Relaxed structures from a DFT study of these cases:
- a Si dangling bond (backed by three C) with B in place of the Si near the interface of nitrided SiO2 on the polar faces of 4H-SiC
- a Si dangling bond (backed by three C) near the interface of nitrided SiO2 on the polar faces of 4H-SiC

They can include metastable forms and reference structures, such as a clean host or a free molecule. Learned potentials proposed many of the starting structures, and made any amorphous part.

A periodic cell (BC83H2N13O62Si121, charge -1, net moment 1 μB), relaxed in HSE06:
282
Lattice="11.0972 0 0 -0.4268 11.089 0 -0.4669 -0.38 26.8402" pbc="T T T"
C 7.992 0.7 0.56
C 2.034 2.061 0.73
C 3.29 7.291 0.706
C 0.206 7.943 0.694
C 10.133 2.938 0.82
C 6.338 6.517 0.766
N 5.009 1.376 0.947
C 1.216 5.058 0.884
N 8.376 8.785 0.909
N 5.408 9.565 0.89
N 10.547 10.969 0.918
N 7.098 3.607 0.992
N 4.197 4.284 0.994
N 9.25 5.822 1.028
N 2.453 10.248 0.962
Si 9.733 1.132 1.331
Si 5.028 7.853 1.31
Si 10.048 9.286 1.318
Si 7.106 10.005 1.28
Si 1.58 0.323 1.381
Si 6.685 1.902 1.373
Si 3.764 2.589 1.388
Si 0.768 3.332 1.447
Si 2.948 5.516 1.447
Si 8.048 7.075 1.425
Si 1.994 8.549 1.352
Si 4.142 10.757 1.389
Si 8.778 4.135 1.456
Si 5.845 4.777 1.458
Si -0.159 6.248 1.488
C 9.686 1.132 3.228
C 4.995 7.772 3.215
C 1.994 8.495 3.242
C 10.128 9.237 3.223
C 7.131 10.029 3.2
C 1.58 0.378 3.264
C 6.714 1.855 3.257
C 3.715 2.591 3.275
C 0.749 3.333 3.308
C 8.834 4.086 3.316
C 5.858 4.828 3.317
C 2.884 5.564 3.309
C -0.118 6.287 3.333
C 7.98 7.056 3.292
C 4.144 10.732 3.267
Si 6.279 0.139 3.896
Si 3.289 0.869 3.909
Si 0.302 1.604 3.902
Si 8.409 2.351 3.907
Si 5.429 3.088 3.915
Si 2.456 3.829 3.93
Si 10.55 4.56 3.94
Si 7.559 5.327 3.939
Si 4.585 6.062 3.923
Si 1.593 6.786 3.925
Si 9.691 7.537 3.921
Si 6.701 8.297 3.877
Si 3.711 9.005 3.881
Si 0.725 9.737 3.889
Si 8.841 10.485 3.862
C 6.277 0.137 5.787
C 3.291 0.873 5.794
C 0.302 1.607 5.787
C 8.414 2.349 5.792
C 5.434 3.091 5.795
C 2.45 3.834 5.807
C 10.551 4.568 5.812
C 7.559 5.323 5.811
C 4.582 6.062 5.801
C 1.59 6.79 5.808
C 9.69 7.536 5.799
C 6.697 8.281 5.775
C 3.712 9.003 5.78
C 0.73 9.735 5.779
C 8.839 10.479 5.76
Si 1.583 0.369 6.409
Si 9.691 1.108 6.405
Si 6.708 1.857 6.428
Si 3.73 2.599 6.422
Si 0.737 3.335 6.422
Si 8.834 4.083 6.419
Si 5.854 4.821 6.431
Si 2.878 5.563 6.429
Si -0.126 6.304 6.423
Si 7.98 7.049 6.429
Si 4.997 7.783 6.428
Si 2.011 8.512 6.435
Si 10.121 9.257 6.42
Si 7.131 9.997 6.416
Si 4.142 10.729 6.421
C 1.586 0.365 8.282
C 9.691 1.103 8.276
C 6.707 1.86 8.309
C 3.734 2.603 8.293
C 0.737 3.338 8.296
C 8.828 4.089 8.283
C 5.849 4.818 8.309
C 2.881 5.564 8.3
C -0.131 6.31 8.291
C 7.983 7.044 8.309
C 4.996 7.777 8.307
C 2.01 8.511 8.324
C 10.124 9.261 8.304
C 7.129 9.993 8.297
C 4.139 10.728 8.306
Si -0.116 -0.106 8.941
Si 7.987 0.625 8.945
Si 4.999 1.364 8.945
Si 2.036 2.079 8.893
Si 10.091 2.838 8.875
Si 7.132 3.59 8.945
Si 1.166 5.1 8.9
Si 9.268 5.806 8.945
Si 6.274 6.544 8.948
Si 8.415 8.772 8.943
Si 5.421 9.496 8.95
Si 4.146 4.328 8.956
Si 3.296 7.281 8.973
Si 0.296 8.023 8.961
Si 2.433 10.235 8.961
C 2.045 2.069 10.749
C 10.083 2.836 10.719
C -0.108 -0.095 10.839
C 7.987 0.622 10.829
C 4.992 1.367 10.834
C 7.138 3.591 10.832
C 1.169 5.114 10.756
C 9.269 5.806 10.834
C 6.277 6.531 10.823
C 8.425 8.782 10.816
C 5.407 9.493 10.828
C 4.147 4.329 10.857
C 3.3 7.277 10.867
C 0.287 8.02 10.862
C 2.423 10.231 10.866
Si 0.731 3.339 11.146
Si 9.699 1.138 11.439
Si 6.705 1.86 11.443
Si 8.863 4.073 11.443
Si 1.589 0.395 11.504
Si 3.706 2.602 11.464
Si 5.868 4.823 11.477
Si 2.855 5.554 11.496
Si -0.129 6.281 11.493
Si 7.967 7.072 11.452
Si 5.043 7.766 11.527
Si 2.001 8.491 11.491
Si 10.117 9.279 11.473
Si 7.109 9.959 11.476
Si 4.144 10.723 11.461
C 0.73 3.334 12.868
C 9.71 1.159 13.333
C 6.686 1.858 13.31
C 7.917 7.135 13.306
C 7.082 9.896 13.35
C 4.137 10.708 13.348
C 3.687 2.613 13.369
C 8.889 4.071 13.361
C 5.905 4.825 13.387
C 2.838 5.52 13.431
C -0.151 6.265 13.443
C 5.092 7.756 13.441
B 6.696 8.261 13.423
C 1.995 8.482 13.375
C 10.115 9.314 13.379
C 1.591 0.419 13.487
Si 6.271 0.102 13.937
Si 0.348 1.839 13.887
Si 8.399 2.361 13.918
Si 2.214 3.746 13.88
Si -0.384 4.392 13.89
Si 7.644 5.389 13.911
Si 9.614 7.605 13.945
Si 3.744 8.964 13.929
Si 8.76 10.514 13.932
Si 3.338 0.884 13.996
Si 5.428 3.119 13.98
Si 4.594 6.004 14.05
Si 1.56 6.739 14.071
Si 0.724 9.739 14.055
C 0.729 3.305 15.177
O 7.933 5.479 15.534
O 3.637 0.97 15.623
O 8.384 2.186 15.559
O 3.497 8.941 15.554
O 8.548 10.727 15.576
N 6.297 0.396 15.686
N 5.378 3.096 15.746
O 4.572 5.675 15.694
N 9.487 7.802 15.67
N 0.739 9.433 15.806
N 1.623 6.801 15.857
Si 7.918 0.745 16.17
Si 5.06 1.457 16.274
H 0.712 3.277 16.265
Si 2.134 8.442 16.267
Si 8.972 6.343 16.415
Si 5.023 4.49 16.719
O 10.342 5.463 16.692
Si -0.619 8.787 16.682
Si 0.595 6.273 17.161
O 6.127 5.16 17.721
O 0.018 7.695 17.718
O 7.919 0.865 17.756
O 3.932 3.929 17.833
O 8.217 6.776 17.753
O 2.573 8.439 17.805
O 9.797 9.715 17.826
O 4.901 1.51 17.896
Si 6.875 6.341 18.517
O 1.14 5.667 18.596
Si 4.001 2.582 18.736
O 5.951 7.661 18.702
O 0.268 0.685 18.849
O 2.514 1.993 18.956
Si 7.62 0.373 19.247
Si 10.013 10.487 19.215
Si 2.454 8.863 19.335
O 6.026 10.331 19.304
O 2.054 10.428 19.373
Si 1.718 0.753 19.567
Si 5.524 8.837 19.727
O 8.993 -0.26 19.775
O 7.437 5.812 19.933
Si 0.674 6.387 20.009
O 3.934 8.786 19.971
O 7.408 1.712 20.127
O 10.136 6.211 20.125
O 1.422 7.846 20.079
O 4.614 2.774 20.215
O -0.38 9.84 20.568
Si 8.801 5.505 20.741
O 8.92 3.875 20.839
O 6.197 8.468 21.143
O 1.428 0.884 21.171
Si 7.911 2.695 21.318
O 1.183 5.68 21.386
Si 5.125 2.602 21.73
Si 0.212 10.702 21.828
O 6.542 3.375 21.877
O 5.443 1.07 22.172
O 8.57 6.089 22.223
O 7.625 10.405 22.163
O 8.632 1.831 22.488
Si 6.615 9.202 22.498
O 10.531 0.078 22.776
O 3.995 3.113 22.751
O 1.259 9.936 22.802
Si 8.971 0.332 23
Si 1.29 5.782 22.988
O 5.345 9.818 23.275
O 7.344 8.137 23.421
O 1.843 4.368 23.51
Si 7.735 6.588 23.488
O 2.333 6.918 23.458
Si 5.296 0.239 23.55
O 6.402 5.693 23.688
O -0.091 6.107 23.752
O 3.736 0.213 23.885
Si 3.187 3.662 24.024
Si 2.038 10.366 24.161
O 8.619 0.018 24.566
O 4.581 7.316 24.672
O 6.148 0.873 24.794
O 4.192 4.685 24.77
Si 5.289 5.865 24.835
O 8.645 6.533 24.802
Si 2.987 7.524 24.794
O 2.557 9.056 24.923
O 1.519 0.145 25.132
O 2.643 2.547 25.063
Si 10.129 6.046 25.11
O -0.046 2.17 25.232
O 8.283 2.362 25.366
Si 7.609 0.864 25.526
O 9.978 4.469 25.486
Si 1.432 1.662 25.695
Si 9.74 2.911 25.846
O 2.55 6.72 26.139
O -0.297 7.138 26.14
O 6.096 5.879 26.224
H 0.789 4.684 26.635

A periodic cell (BC83H2N13O62Si121, charge -2), relaxed in HSE06:
282
Lattice="11.0972 0 0 -0.4268 11.089 0 -0.4669 -0.38 26.8402" pbc="T T T"
C 7.989 0.701 0.557
C 2.03 2.061 0.727
C 3.287 7.291 0.704
C 0.203 7.943 0.693
C 10.129 2.938 0.818
C 6.333 6.517 0.764
N 5.006 1.377 0.942
C 1.213 5.058 0.881
N 8.373 8.785 0.905
N 5.404 9.565 0.886
N 10.543 10.969 0.913
N 7.095 3.608 0.987
N 4.193 4.285 0.989
N 9.247 5.822 1.023
N 2.449 10.248 0.957
Si 9.73 1.132 1.333
Si 5.024 7.854 1.312
Si 10.044 9.286 1.32
Si 7.102 10.005 1.282
Si 1.576 0.323 1.382
Si 6.681 1.903 1.374
Si 3.761 2.59 1.389
Si 0.765 3.332 1.449
Si 2.944 5.516 1.448
Si 8.045 7.075 1.425
Si 1.99 8.549 1.352
Si 4.138 10.757 1.389
Si 8.774 4.136 1.458
Si 5.841 4.777 1.459
Si -0.163 6.249 1.49
C 9.682 1.133 3.225
C 4.991 7.773 3.212
C 1.99 8.495 3.238
C 10.125 9.237 3.22
C 7.128 10.029 3.196
C 1.576 0.379 3.26
C 6.711 1.855 3.253
C 3.711 2.592 3.271
C 0.746 3.333 3.306
C 8.831 4.087 3.313
C 5.855 4.828 3.314
C 2.881 5.565 3.306
C -0.121 6.287 3.331
C 7.977 7.056 3.289
C 4.14 10.733 3.263
Si 6.275 0.14 3.897
Si 3.284 0.87 3.909
Si 0.299 1.604 3.905
Si 8.406 2.351 3.91
Si 5.426 3.087 3.916
Si 2.453 3.83 3.934
Si 10.546 4.561 3.943
Si 7.555 5.328 3.941
Si 4.582 6.062 3.926
Si 1.59 6.787 3.929
Si 9.688 7.537 3.924
Si 6.697 8.297 3.88
Si 3.707 9.005 3.884
Si 0.722 9.738 3.891
Si 8.837 10.486 3.865
C 6.274 0.136 5.783
C 3.286 0.875 5.788
C 0.298 1.607 5.785
C 8.41 2.349 5.79
C 5.431 3.089 5.791
C 2.446 3.836 5.806
C 10.547 4.569 5.811
C 7.556 5.323 5.807
C 4.579 6.062 5.798
C 1.587 6.791 5.806
C 9.687 7.537 5.796
C 6.694 8.281 5.771
C 3.709 9.003 5.776
C 0.729 9.736 5.776
C 8.836 10.479 5.757
Si 1.58 0.37 6.412
Si 9.687 1.108 6.411
Si 6.705 1.856 6.433
Si 3.726 2.6 6.426
Si 0.734 3.336 6.427
Si 8.83 4.084 6.425
Si 5.85 4.819 6.433
Si 2.877 5.566 6.436
Si -0.129 6.305 6.429
Si 7.978 7.049 6.434
Si 4.994 7.783 6.434
Si 2.01 8.513 6.442
Si 10.12 9.258 6.423
Si 7.128 9.997 6.42
Si 4.137 10.731 6.421
C 1.582 0.366 8.281
C 9.687 1.103 8.276
C 6.704 1.858 8.307
C 3.731 2.604 8.292
C 0.734 3.34 8.295
C 8.824 4.089 8.282
C 5.846 4.814 8.3
C 2.88 5.567 8.301
C -0.134 6.312 8.291
C 7.981 7.043 8.304
C 4.995 7.778 8.303
C 2.01 8.512 8.324
C 10.123 9.261 8.298
C 7.127 9.993 8.292
C 4.133 10.731 8.295
Si -0.12 -0.107 8.945
Si 4.995 1.363 8.948
Si 2.033 2.08 8.896
Si 10.086 2.838 8.881
Si 7.128 3.589 8.95
Si 1.165 5.104 8.907
Si 8.414 8.771 8.945
Si 5.415 9.5 8.95
Si 7.982 0.62 8.96
Si 4.144 4.33 8.96
Si 9.264 5.808 8.958
Si 6.271 6.541 8.95
Si 3.301 7.285 8.996
Si 0.296 8.024 8.967
Si 2.431 10.236 8.965
C 2.042 2.07 10.749
C 10.08 2.834 10.721
C -0.112 -0.095 10.839
C 7.981 0.605 10.831
C 4.987 1.371 10.833
C 7.136 3.584 10.834
C 1.17 5.116 10.758
C 9.261 5.812 10.834
C 6.277 6.503 10.803
C 8.44 8.782 10.802
C 5.386 9.519 10.803
C 4.144 4.329 10.857
C 3.323 7.286 10.876
C 0.291 8.021 10.864
C 2.418 10.234 10.866
Si 0.727 3.342 11.145
Si 9.684 1.131 11.437
Si 6.71 1.847 11.441
Si 8.86 4.082 11.44
Si 1.584 0.394 11.503
Si 3.704 2.605 11.463
Si 5.866 4.822 11.476
Si 2.865 5.572 11.494
Si -0.139 6.282 11.489
Si 7.918 7.11 11.479
Si 2.016 8.483 11.49
Si 10.113 9.276 11.471
Si 7.083 9.882 11.51
Si 4.141 10.725 11.458
Si 5.163 7.805 11.583
C 0.728 3.333 12.867
B 6.684 8.258 13.241
C 9.709 1.159 13.334
C 6.681 1.86 13.311
C 7.932 7.114 13.315
C 4.135 10.707 13.348
C 3.683 2.611 13.37
C 8.886 4.069 13.361
C 5.901 4.826 13.389
C 2.834 5.517 13.432
C -0.151 6.265 13.443
C 1.988 8.484 13.38
C 10.107 9.312 13.379
C 7.085 9.923 13.364
C 1.587 0.418 13.487
C 5.061 7.743 13.476
Si 6.275 0.099 13.931
Si 0.343 1.838 13.883
Si 8.396 2.36 13.912
Si 2.211 3.748 13.875
Si -0.388 4.393 13.884
Si 7.643 5.39 13.91
Si 9.605 7.597 13.939
Si 3.743 8.957 13.934
Si 8.751 10.515 13.932
Si 3.336 0.88 13.993
Si 5.426 3.12 13.974
Si 4.587 6.013 14.051
Si 1.559 6.739 14.062
Si 0.715 9.738 14.05
C 0.726 3.306 15.173
O 7.921 5.461 15.546
O 3.633 0.97 15.624
O 8.381 2.185 15.558
O 3.479 8.973 15.563
O 8.566 10.73 15.588
N 6.296 0.392 15.69
N 5.376 3.091 15.747
O 4.561 5.667 15.702
N 9.482 7.795 15.672
N 0.724 9.438 15.811
N 1.616 6.807 15.856
Si 7.92 0.741 16.159
Si 5.06 1.451 16.266
H 0.708 3.279 16.262
Si 2.121 8.451 16.259
Si 8.963 6.336 16.407
Si 5.016 4.482 16.712
O 10.335 5.461 16.7
Si -0.631 8.783 16.678
Si 0.588 6.278 17.152
O 6.114 5.148 17.733
O 0.011 7.696 17.724
O 7.922 0.866 17.751
O 3.924 3.924 17.833
O 8.212 6.767 17.753
O 2.56 8.436 17.803
O 9.783 9.703 17.834
O 4.896 1.502 17.895
Si 6.867 6.335 18.508
O 1.135 5.669 18.593
Si 3.995 2.574 18.725
O 5.944 7.657 18.699
O 0.258 0.68 18.85
O 2.506 1.989 18.955
Si 7.615 0.373 19.235
Si 10.001 10.483 19.213
Si 2.446 8.86 19.329
O 6.024 10.328 19.299
O 2.045 10.426 19.379
Si 1.71 0.751 19.562
Si 5.516 8.835 19.717
O 8.986 -0.254 19.78
O 7.426 5.815 19.935
Si 0.666 6.389 19.998
O 3.927 8.787 19.966
O 7.394 1.709 20.122
O 10.128 6.212 20.125
O 1.417 7.847 20.085
O 4.602 2.765 20.212
O -0.392 9.838 20.57
Si 8.793 5.503 20.733
O 8.91 3.872 20.829
O 6.186 8.47 21.138
O 1.419 0.885 21.169
Si 7.901 2.692 21.307
O 1.173 5.679 21.38
Si 5.117 2.597 21.722
Si 0.204 10.704 21.824
O 6.534 3.371 21.872
O 5.438 1.067 22.17
O 8.565 6.077 22.221
O 7.623 10.399 22.163
O 8.623 1.829 22.48
Si 6.609 9.199 22.492
O 3.989 3.109 22.747
O 10.526 0.081 22.776
O 1.252 9.938 22.799
Si 8.965 0.332 22.996
Si 1.281 5.781 22.98
O 5.344 9.816 23.276
O 7.338 8.13 23.412
Si 5.293 0.237 23.55
O 1.838 4.368 23.501
Si 7.731 6.581 23.483
O 2.324 6.917 23.453
O 6.397 5.688 23.686
O -0.097 6.105 23.749
O 3.734 0.209 23.885
Si 3.18 3.661 24.018
Si 2.032 10.366 24.158
O 8.613 0.019 24.562
O 4.574 7.314 24.657
O 6.144 0.874 24.791
O 4.186 4.684 24.762
Si 5.282 5.864 24.831
O 8.64 6.532 24.798
Si 2.981 7.522 24.789
O 2.549 9.053 24.917
O 1.514 0.146 25.128
O 2.635 2.547 25.055
Si 10.124 6.046 25.109
O -0.05 2.169 25.229
O 8.28 2.361 25.362
Si 7.606 0.864 25.528
O 9.973 4.468 25.48
Si 1.427 1.662 25.696
Si 9.736 2.91 25.848
O 2.549 6.719 26.135
O -0.301 7.139 26.136
O 6.087 5.883 26.219
H 0.786 4.684 26.632
